Calculated properties

| crystal | case | theory | remark | log10 of the prefactor of the reaction from the adsorbed state in s⁻¹ at 250 °C | base-10 logarithm of the unimolecular rate constant from the adsorbed state in s⁻¹ at 250 °C |
|---|---|---|---|---|---|
| amorphous SiO2 with 4.1×10¹⁴ OH/cm² | reaction O-H* + Mo(C6H6)2 → O-Mo(C6H6)(C6H6·H)* at a full inhibitor layer of acetic acid (bound by AcOH + OH* → C2H3O2* + H2O; 3.4 per nm²), less one molecule per cell,, surface cell area 1.45 nm², p = 10 Pa | transition-state theory on r2SCAN+rVV10 | not checked against measurements; an unconfirmed saddle; one patch of a glass that a learned potential made; the slab has a lower form; with estimated vibrations | 12.0 | -3.7 |